First-principles data

Zr6NbRh2 (space group C2/m) | r2SCAN meta-GGA | width of the photon-energy range with hyperbolic dispersion 0.00 eV | mean imaginary part of the interband dielectric function from 800 to 2500 nm 56
SrPdZn₂Ga (space group Imm2) | r2SCAN meta-GGA | width of the photon-energy range with hyperbolic dispersion 0.00 eV | mean imaginary part of the interband dielectric function from 800 to 2500 nm 33